Computed values

amorphous InGaZnO4 with a low mass density of 5.53 g cm⁻³, O atom (neighbours Ga at 1.82 Å (which has 4 O), Zn at 1.96 Å (4 O), In at 2.05 Å (5 O); 3.49 Å from the defect) at an O vacancy holding one H (charge +1; as H on metal; the missing O was bonded to 1 Ga and 2 Zn; nearest metals Ga at 1.7 Å, Zn at 1.8 Å, Zn at 2.4 Å, Zn at 3.3 Å and Zn at 3.4 Å) / HSE06 on r2SCAN geometries (remark: such values missed their lab check; a learned potential made the glass; the sign means little, as η is near 1) / ¹⁷O quadrupole coupling constant (C_Q): 3.80 MHz / asymmetry ηQ of the quadrupole coupling tensor: 0.93